Calculated properties

compound  case  functional  remark  result
CH$_2$ on the Si-terminated IrSi(011) surface (axes b < a < c) with a precoverage of 7.6 Si per nm²  supercell area of 1.57 nm²  rev-vdW-DF2  -  shortest bond from adsorbate C to surface Si 1.92 Å; longest C-H bond length within the adsorbate 1.11 Å
CH$_3$N(CH$_3$)CHC(CH$_2$)O surface species on NiSi(010) with Ni and Si in the outermost layer (axis lengths b < a < c)  -  rev-vdW-DF2  -  shortest bond from adsorbate C to surface Si 2.00 Å; shortest bond from adsorbate O to surface Si 1.71 Å; shortest bond from adsorbate C to surface Ni 2.25 Å; shortest bond from adsorbate N to surface Si 2.06 Å; longest C-C bond length within the adsorbate 1.47 Å; C-O bond length within the adsorbate 1.34 Å
adsorbed CH$_2$ on the Si-terminated (111) surface of C54-phase TiSi$_2$ at a CH$_3$ precoverage of 10.3 nm⁻²  supercell area of 1.36 nm²  rev-vdW-DF2  the surface itself rearranges; the layer rearranges into a higher form than its reference, and a lower one may exist; an adsorbed state may be short-lived; the layer has a lower arrangement that the search missed; may include a further rebuilding of the surface  shortest bond from adsorbate C to surface Si 1.93 Å; shortest bond from adsorbate C to surface Ti 2.19 Å; shortest bond from adsorbate H to surface Ti 2.01 Å; longest C-H bond length within the adsorbate 1.13 Å
adsorbed HCHO on the Si-terminated (111) surface of NiSi$_2$ at a preadsorbed Si coverage of 15.6 atoms nm⁻²  supercell area of 1.15 nm²  rev-vdW-DF2  the surface itself rearranges; the layer rearranges into a lower form than its reference  shortest bond from adsorbate C to surface Si 1.94 Å; shortest bond from adsorbate O to surface Si 1.72 Å; C-H bond length within the adsorbate 1.10 Å; C-O bond length within the adsorbate 1.45 Å
CH$_3$CCH$_2$ adsorbate on the Si/Ti-terminated Ti$_5$Si$_3$(0001) facet  -  rev-vdW-DF2  the program warned about an electronic state; some starts fell apart, so it may be short-lived  shortest bond from adsorbate C to surface Si 2.18 Å; shortest bond from adsorbate C to surface Ti 2.10 Å; shortest bond from adsorbate H to surface Ti 1.98 Å; longest C-H bond length within the adsorbate 1.17 Å; longest C-C bond length within the adsorbate 1.52 Å